First-principles data

* Al2Si2O7 (P-1), temperature: 300: HSE06 lattice thermal cond. κ_latt ∥ c (T = 300 K, HSE06, Boltzmann eq.) 25.56 W/(m·K)
* AlInCu2Se4 (I-4), temperature: 300: HSE06 lattice thermal cond. κ_latt ∥ c (T = 300 K, HSE06, Boltzmann eq.) 5.13 W/(m·K)
* GaBiSb2O8 (C2/c), temperature: 300: HSE06 lattice thermal cond. κ_latt ∥ c (T = 300 K, HSE06, Boltzmann eq.) 7.89 W/(m·K)
* AlSi2C2N (P63mc), temperature: 300: HSE06 lattice thermal cond. κ_latt ∥ c (T = 300 K, HSE06, Boltzmann eq.) 206.86 W/(m·K)
* Ir3RhS6 (R3), temperature: 300: HSE06 lattice thermal cond. κ_latt ∥ c (T = 300 K, HSE06, Boltzmann eq.) 35.72 W/(m·K)
* HfZrO4 (I-4m2), temperature: 300, grain: 20: HSE06 lattice thermal cond. κ_latt ∥ c (T = 300 K, HSE06, Boltzmann eq.) 8.22 W/(m·K)
* ScYSi2O4N2 (C2/c), temperature: 300: HSE06 lattice thermal cond. κ_latt ∥ c (T = 300 K, HSE06, Boltzmann eq.) 11.86 W/(m·K)
* beta-HfB2O5, temperature: 300: HSE06 lattice thermal cond. κ_latt ∥ c (T = 300 K, HSE06, Boltzmann eq.) 13.39 W/(m·K)
* Sn2ZrO6 (P42/mnm), temperature: 300: HSE06 lattice thermal cond. κ_latt ∥ c (T = 300 K, HSE06, Boltzmann eq.) 30.91 W/(m·K)
* CuNaO2 (C2/m), temperature: 300: HSE06 lattice thermal cond. κ_latt ∥ c (T = 300 K, HSE06, Boltzmann eq.) 5.03 W/(m·K)
* CoNi2KO6 (Cmcm), temperature: 300: HSE06 lattice thermal cond. κ_latt ∥ c (T = 300 K, HSE06, Boltzmann eq.) 1.93 W/(m·K)
* NbTaNa2O4 (P-3m1), temperature: 300: HSE06 lattice thermal cond. κ_latt ∥ c (T = 300 K, HSE06, Boltzmann eq.) 3.18 W/(m·K)